Within r2SCAN, a (11-20)-oriented surface of CoAg (#187) (8.0 Å thin film) is found to have an average DOS within approximately ±0.2 eV of the Fermi level of 0.675 states/eV per atom, a spin polarization near the Fermi level of -46.75 % and a highest spin magnetic moment among all atomic sites of 1.998 Bohr magnetons.
Within PBEsol, Heusler CrFe2Al is found to have an average DOS within approximately ±0.2 eV of the Fermi level of 1.005 states/eV per atom, an avg. Fermi velocity vF of 1.282 10⁵ m/s, a spin polarization near the Fermi level of 81.59 % and a highest spin magnetic moment among all atomic sites of 0.952 Bohr magnetons.
A (010)-oriented surface of Ru3NiPt2Al6 (#65) (6.4 Å thin film) was studied in r2SCAN (remark: doubtful), where its average DOS within approximately ±0.2 eV of the Fermi level equals 0.422 states/eV per atom.
A (110) thin film of AuIn (thickness ≈ 8 Å) was studied in PBEsol, where its average DOS within approximately ±0.2 eV of the Fermi level equals 0.295 states/eV per atom.
The (010) surface of Au3Ag (C2/m) (5.7 Å film) was studied in PBEsol, where its average DOS within approximately ±0.2 eV of the Fermi level equals 0.363 states/eV per atom.
GaSnTe2 (#123) was studied in LDA, where its average DOS within approximately ±0.2 eV of the Fermi level equals 0.552 states/eV per atom and its avg. Fermi velocity vF equals 5.953 10⁵ m/s.
The (11-20) surface of BaGa4Sn (P3m1) (4.8 Å film) was studied in LDA, where its average DOS within approximately ±0.2 eV of the Fermi level equals 0.338 states/eV per atom.
Within PBE, a (10-10)-oriented surface of BaTaS3 (#194) (17.7 Å thin film) is found to have an average DOS within approximately ±0.2 eV of the Fermi level of 0.284 states/eV per atom.